Simulation summary

amorphous indium zinc oxide with an atomic In:Zn ratio of 1:3, O atom (bonded to 1 In and 3 Zn; 3.41 Å from the defect) at an O vacancy (charge +2; the missing O was bonded to 4 Zn; nearest metals Zn at 2.4 Å, Zn at 2.5 Å, Zn at 2.6 Å, Zn at 2.6 Å and Zn at 3.3 Å)
functional: DFT (r2SCAN)
remark: not checked against measurements; a learned potential made the glass; includes a lasting rearrangement of the glass; without the cell's charged background, about 0.2 eV higher per unit of positive charge; with the core hole its sign may differ
initial-state ΔBE(O 1s) vs. the O mean in the defect-free film: 0.20 eV
O 1s binding energy shift in the initial-state approximation, relative to the same atom without the defect: 0.03 eV

reaction Ir(Me-amd)(CO)2(g) → Ir(s) + 1/2 CH3CHNCH3(g) + 1/2 CH3NCCH2(g) + CH2NH(g) + 2 CO(g), Me-amd: N,N'-dimethylacetamidinate
functional: ωB97M-V with measured sublimation enthalpies
remark: this method missed its lab check
ΔH_298K for the reaction: 2.21 eV

Rh(cyclo[C(CHCH3)CHCHCHCH])(chd) adsorbed on Rh(111), chd: 1,3-cyclohexadiene
functional: optB88-vdW//rev-vdW-DF2
remark: the same calculation in rev-vdW-DF2 missed its lab check
formation energy referenced to solid Rh and gas-phase CH4 and H2: 10.59 eV

transition state of the gas-phase reaction Hf(CH3)2Cp2 + SiH3NHSiH3 → Hf(N(SiH3)2)(CH3)2Cp + CpH, singlet path; second reactant: a molecular model of an imide bridge; surface modeled: silicon nitride
functional: ωB97X-D3(BJ)
H-C distance (forming bond): 1.34 Å
BO_Mayer(H–C) of the forming bond: 0.56

CoAl (space group Pm-3m), O trapped at a vacancy of Al, O next to 1 Co and 4 Al, one Co atom moved from its own site to a site of Al, including the vacancy's formation, O taken from H2O with release of H2, removed Al referred to the pure element
functional: PBEsol on rescaled r²SCAN geometries
remark: not checked against measurements; run without spin, though r2SCAN would give the crystal moments; run without spin, though it lies lower with spin
heat of solution without zero-point correction: 3.71 eV
solution energy including r2SCAN zero-point energy: 3.49 eV

gas-phase reactant complex for Ru(C6H6) + Si(NH2)4 → RuH(NHSi(NH2)3)(C6H6), triplet; second reactant: a molecular model of an amino group; surface modeled: silicon nitride
functional: r²SCAN-D4//ωB97X-D3(BJ) (ωB97X-V for some structures)
remark: not checked against measurements
relative enthalpy at 298 K (vs. separated reactants): -123.5 kJ mol⁻¹

4H-SiC, Zn_C defect, 4H crystal, h site of the C sublattice, uncharged defect, spin 2S = 2
functional: hybrid DFT (HSE06)
remark: its small supercell probably lowers the symmetry; from a small supercell, whose images affect the defect strongly
on-site IFC of Zn (softest axis): 15.3 eV/Å²
Zn self-force constant in the principal direction of intermediate stiffness: 15.4 eV/Å²
Zn self-force constant along the stiffest principal axis: 22.8 eV/Å²

(101) face of alpha-cristobalite SiO2 carrying 4.9 hydroxyls per square nanometre as single silanols, surface O atom (bonded to Si, and to Hf of the adsorbate; 0.3 Å below the adsorbate-free surface's top heavy atom) beside the adsorbed product of the step O-HfCl(OH)2* + H2O → O-Hf(OH)3* + HCl (earlier: HfCl4 binds at O-H and loses Cl as HCl, then H2O replaces the grafted group's Cl with OH, releasing HCl (twice)), 0.61 nm⁻² coverage
functional: PBEsol ΔSCF on r²SCAN+rVV10 geometries
remark: its lab check passed, but had no case like this; the product may have lower forms
O 1s core-level binding energy (CLBE, from the surface's pre-adsorption vacuum level, aligned to one measured peak): 537.21 eV
oxygen 1s core-electron binding energy shift (ΔCEBE) from the same level in the substrate: -0.73 eV

the gas-phase dissociation Zn(OH)(dmap)⁻ → Zn(OH)⁻ + dmap, dmap: 1-dimethylamino-2-propoxo
functional: ωB97M-V//ωB97X-D3(BJ)
remark: not checked against measurements; the ion is at best metastable; a dipole-bound anion wouldn't show in this basis
0 K dissociation energy: 2.49 eV

monoclinic HfO2 (P21/c) alloyed with Ce at 3.12% of the metal sites, zero stress, one Hf31CeO64 special quasirandom structure (SQS)
functional: DFT (PBEsol)
remark: not checked against measurements
ε∞ (mean): 5.03

the aqueous equilibrium [Cu(H2O)4]⁺ + C2O4²⁻ ⇌ [Cu(C2O4)(H2O)]⁻ + 3 H2O, ligand, in any protonation state: oxalate
functional: r²SCAN-D4/SMD//B3LYP-D4 with no outer waters
remark: the same calculation in ωB97M-V/SMD missed its lab check; the method's mean absolute error on like measurements is 8.8 log units
log10 of the complex formation constant at 25 °C: 11.5

gas-phase reaction BiH2(OiPr) → BiH + iPrOH
functional: CCSD(T)//PBE0-D3(BJ)
remark: not checked against measurements; spin-orbit coupling is treated only roughly
ΔH_rxn at 298 K: 0.0 kJ mol⁻¹

NbP (space group I41md, no. 109), substrate-free layer, 0.67 nm thick, parallel to the (100) plane, 4-atomic-layer film with current flowing along [001] at 300 K
functional: PBEsol on rescaled r²SCAN geometries
remark: not checked against measurements
Sharvin conductance per unit width: 2.36 G₀/nm
area-normalized ballistic conductance: 0.275 ×10¹⁵ S/m²
bulk-normalized ballistic conductance per area: 10.2
bulk-normalized conductivity (CRTA, same τ as bulk): 8.32

SnO2:Pb (P42/mnm, 4.17% of the Sn sublattice, [Pb] = 1.1×10²¹ cm⁻³), periodically doped with neutral impurities, r2SCAN cell parameters from before doping, excluding SOC
functional: HSE06 on r²SCAN geometries
remark: not checked against measurements
cell volume times rms matrix element of the dopant potential between conduction states separated by 0.65 Å⁻¹ and lying 1.50 eV from the band edge: 170 eV Å³

gas-phase reaction BH2(OMe) → BH + MeOH
functional: transition-state theory on CCSD(T)//PBE0-D3(BJ)
remark: not checked against measurements; the saddle lies below the separated products
log10 of the high-pressure-limit unimolecular rate constant k∞ in s⁻¹ at 200 °C: -36.7
log10 of the high-pressure-limit unimolecular rate constant k∞ in s⁻¹ at 300 °C: -27.8
log10 of the high-pressure-limit unimolecular rate constant k∞ in s⁻¹ at 400 °C: -21.5

clean (110) surface of molybdenum, C atom (bonded to 3 H and C, and to Mo of the surface) of intact adsorbed acetylacetone (enol), 0.89 nm⁻² coverage
functional: RPBE ΔSCF on r²SCAN+rVV10 geometries
remark: its lab check passed, but had no case like this
C 1s binding energy (referenced to the Fermi level, calibrated to one measured line): 285.12 eV

amorphous InGaZnO4 of low density (4.75 g/cm³), Ga atom (bonded to 4 O; 3.87 Å from the defect) at interstitial H (charge -1; as H on metal; nearest metals Ga at 1.6 Å, Zn at 2.4 Å, Ga at 3.3 Å, Zn at 3.4 Å and Zn at 3.5 Å)
functional: LAK on r²SCAN geometries
remark: such values missed their lab check; a learned potential made the glass; usually not the lowest form at this charge
⁷¹Ga quadrupolar coupling constant C_Q: 16.8 MHz

Si–H bond cleavage in SiF3-H by HF2⁻ in aqueous solution, 3 additional explicit H₂O, etchant at 1 mol L⁻¹, alternative pathway (associative) rather than the lowest found
functional: PBE0-D3(BJ)/SMD//B3LYP-D4
remark: this method missed its lab check; rough, as a constrained structure stands in for a saddle
free energy of activation ΔG_act (25 °C, max. rise from reactants or any prior minimum): 32.4 kJ mol⁻¹

amorphous Al2O3 with 7.2 OH per nm², reaction MoCl5 → MoCl4* + Cl* at a full inhibitor layer of methanethiol (bound by MeSH + OH* → CH3S* + H2O; 4.5 per nm²), 1.11 nm² cell, gas at 10 Pa
functional: transition-state theory on optB88-vdW//r²SCAN+rVV10
remark: not checked against measurements; from a constrained structure, not a true saddle; one patch of a glass that a learned potential made; the slab has a lower form; with estimated vibrations
decadic logarithm of the rate coefficient in s⁻¹ for reaction out of the adsorbed state at 400 °C: -3.2

Al0.25Ga0.75N with Si3N4 films on its polar faces, N atom (bonded to 3 Si at 1.61 to 1.72 Å; 3.4 Å from the defect's centre; 5.6 Å into the amorphous Si3N4 from the interface at the N face (000-1) of Al0.25Ga0.75N) at an N vacancy (charge -1; 3.4 Å into the amorphous Si3N4 from the interface at the metal face (0001) of Al0.25Ga0.75N) in a stack
functional: PBEsol ΔSCF on HSE06 geometries
remark: atoms' shifts narrowly missed their lab check; one small model of the interface; includes this model's interface dipole
ΔBE(N 1s) vs. the interior average of defect-free Al0.25Ga0.75N: -0.44 eV
initial-state part of ΔEB(N 1s) w.r.t. the mean EB of interior sites in Al0.25Ga0.75N with the defect absent: -1.39 eV
ΔEB(N 1s), final-state component, referred to the average line inside the Al0.25Ga0.75N in the defect-free structure: 0.95 eV

3-layer stack of BN in Ab Bc Ca stacking, planes listed from the bottom, A/B/C for anions, doped via symmetric top and back gates, Fermi-Dirac smearing of 300 K, atomic coordinates frozen
functional: rev-vdW-DF2
remark: not checked against measurements
carrier fraction in layer 1 (counted from the bottom) at 3×10¹³ cm⁻² hole doping: 0.60
carrier fraction in layer 2 (counted from the bottom) at 3×10¹³ cm⁻² hole doping: 0.18
carrier fraction in layer 3 (counted from the bottom) at 3×10¹³ cm⁻² hole doping: 0.22
carrier fraction in layer 1 (counted from the bottom) at 1×10¹³ cm⁻² hole doping: 0.80
carrier fraction in layer 2 (counted from the bottom) at 1×10¹³ cm⁻² hole doping: 0.16
carrier fraction in layer 3 (counted from the bottom) at 1×10¹³ cm⁻² hole doping: 0.04

zincblende GeSi, H_i defect, ordered structure, +1 charge state, defect concentration 1×10²⁰ cm⁻³, electron-phonon scattering neglected
functional: r²SCAN + T-matrix and Boltzmann transport
remark: this method missed its lab check on dopants that give free carriers; the real, disordered material conducts heat much less well; rough, as an atom is too loosely held to be harmonic
lattice contribution to the thermal conductivity at 200 K: 128 W/m-K
lattice contribution to the thermal conductivity at 400 K: 68.2 W/m-K
lattice contribution to the thermal conductivity at 600 K: 47.3 W/m-K

Ge(001)-(2×1) with all other surface sites capped by Cl, reaction H* + H* → H2(g) (recombinative desorption) at the two atoms of one dimer (Ge-H and Ge-H), lateral cell area of 2.56 nm²
functional: transition-state theory on r²SCAN+rVV10
remark: this method missed its lab check on barriers
log10 of the rate constant in s⁻¹ at 300 °C: -4.4
log10 of the rate constant in s⁻¹ at 400 °C: -1.7
log10 of the rate constant in s⁻¹ at 500 °C: 0.3

amorphous Al2O3 with one added Ni atom, charge state q = +2, lowest-energy site per supercell, averaged over supercells
functional: DFT (r2SCAN)
remark: a learned potential made the glass
net atomic charge of Ni from Bader analysis: 1.20 e
total magnetic moment: 1.5 μ_B